Computed values

Compound; Symmetry; System; measured; Functional; Remark; Result
hcp Fe; P63/mmc; -; -; GGA-PBE; -; "density of states N(E) averaged over approximately EF ± 0.2 eV 1.188 states/eV per atom; mean magnitude of the group velocity on the Fermi surface 3.749 10⁵ m/s"
MoHfP₂; P3̄m1; -; -; DFT-LDA; -; "density of states N(E) averaged over approximately EF ± 0.2 eV 0.416 states/eV per atom; mean magnitude of the group velocity on the Fermi surface 3.857 10⁵ m/s"
Y₂Sc₅GaN₈; P4/mmm; +2% biaxial strain in the (001) plane; -; GGA-PBEsol; without LO-TO splitting; highest optical phonon frequency at Γ 656 cm-1
ferroelectric lithium niobate; -; +2.4% uniaxial strain along [11-20]; -; GGA-PBE; -; "strain-induced change in total energy 2.763 meV/atom; uniaxial tensile stress (negative in compression) 3.340 GPa"
zinc telluride; P6₂22; -; "ZnTe (F-43m): shear modulus = 23.5 GPa, Young's modulus = 61 GPa (literature aggregate value), Poisson's ratio = 0.3, longitudinal speed of sound = 3.8 km/s (298 K); ZnTe (zincblende, F-43m): Debye temperature = 223 K (from elastic constants, low-temperature limit)"; DFT-LDA; -; "polycrystalline shear modulus in the Voigt-Reuss-Hill approximation 30.72 GPa; E_Hill 80.55 GPa; polycrystalline Poisson's ratio ν (Hill average) 0.311; polycrystalline longitudinal elastic wave velocity vl 4.107 km/s; transverse acoustic velocity vT in polycrystalline form 2.152 km/s; Debye temperature from elastic constants 247.9 K"
MgHg₃ZnTe₅; Imm2; -0.75% biaxial strain in the (100) plane; -; PBE+D4; -; computed bandgap 0.15 eV
In₃GaAs₄; P3m1; -; -; GGA-PBEsol; -; ΔEf -0.20 eV/atom
GeScSbSe₄; I4̄m2; -; -; r²SCAN; doubtful: it includes the strain energy of another functional's geometry; ΔEf -0.72 eV/atom